Task: estimate the r2SCAN+rVV10 result for the reaction Pt(MeCp)Me3 → Pt(MeCp)Me2* + Me* (dissociative adsorption) on clean platinum (111) surface (lateral cell area of 1.07 nm²) (remark: crowded by its periodic images; its electronic state is in doubt).
Answer: TS bond length of the Pt–C bond that is cleaved 2.27 Å and lower bound on the magnitude of the imaginary frequency at the transition state 211 cm-1